formula  symmetry  case  method  remark  result  measured
CCrNTi  P4/mmm  -  LAK  not the ground state  density of electronic states g(E) within roughly 0.2 eV on either side of the Fermi level 0.099 states/eV per atom; DOS spin polarization near EF 16.92 %; maximum site-projected spin moment 2.708 Bohr magnetons  -
GaS (gallium monosulfide)  -  ultrathin sheet, in-plane uniaxial ε = +1%, ⊥ shortest lattice translation  PET-MAD-S 1.6 (machine-learned potential)  -  frequency of the lowest Γ-point optical mode (negative values denote imaginary frequencies) 69.14 cm^-1  -
AgVO3 (silver vanadium trioxide)  Fd-3m  -  PW91  -  reciprocal of the direction-averaged inverse hole effective mass 0.749 m₀  -
YN (yttrium(III) nitride)  P63/mmc  initially NiAs-type  GW (G0W0@PBE)  -  computed band-gap energy 0.91 eV  YN (Fm-3m): band gap = 1.5 eV